{"formula": "gaseous Ir(MeCp)(chd)", "case": "name: (1,3-cyclohexadiene)(methylcyclopentadienyl)iridium", "xc": "G0W0@ωB97X-D3(BJ)//ωB97X-D3(BJ)", "remark": "not checked against measurements", "binding energy of occupied level 25 counted down from the HOMO, degenerate levels counted once [eV]": 27.2}
{"formula": "gaseous TaCl4(dmae)", "case": "name: tetrachloro(2-dimethylaminoethoxo)tantalum", "xc": "G0W0@ωB97X-D3(BJ)//ωB97X-D3(BJ)", "remark": "not checked against measurements", "binding energy of occupied level 25 counted down from the HOMO, degenerate levels counted once [eV]": 24.1, "binding energy of occupied level 26 counted down from the HOMO, degenerate levels counted once [eV]": 24.4, "binding energy of occupied level 27 counted down from the HOMO, degenerate levels counted once [eV]": 24.7, "binding energy of occupied level 28 counted down from the HOMO, degenerate levels counted once [eV]": 29.8, "binding energy of occupied level 29 counted down from the HOMO, degenerate levels counted once [eV]": 31.4}
{"formula": "gaseous Mo(iPrCp)H", "case": "name: hydrido(isopropylcyclopentadienyl)molybdenum", "xc": "G0W0@ωB97X-D3(BJ)//ωB97X-D3(BJ)", "remark": "not checked against measurements; a ground state's spin is unsure", "binding energy of occupied level 25 counted down from the HOMO, degenerate levels counted once [eV]": 22.6, "binding energy of occupied level 26 counted down from the HOMO, degenerate levels counted once [eV]": 25.4, "binding energy of occupied level 27 counted down from the HOMO, degenerate levels counted once [eV]": 27.1}
{"formula": "gaseous acnac", "case": "name: the neutral radical of the 4-methylamino-3-penten-2-onato ligand", "xc": "G0W0@ωB97X-D3(BJ)//ωB97X-D3(BJ)", "remark": "not checked against measurements", "binding energy of occupied level 25 counted down from the HOMO, degenerate levels counted once [eV]": 28.6, "binding energy of occupied level 26 counted down from the HOMO, degenerate levels counted once [eV]": 31.8}